Simulation summary

Calculations on the (11-20) surface of KIrF6 (R-3m) (3.8 Å film) with DFT (LDA) yield a largest atomic spin magnetic moment of 1.174 μ_B. Calculations on V4C2PS (P-6m2) with PBEsol+DMFT yield a largest persistent d-electron local moment in the paramagnet of 0.230 μ_B and a max. instantaneous d moment of 1.802 μ_B.